Calculated properties

Crystal, Symmetry, Case, Theory, Calculated smallest direct gap [eV]
LaF2I, R-3m, +1.5% biaxial strain in the (0001) plane, HSE06+D3, 4.915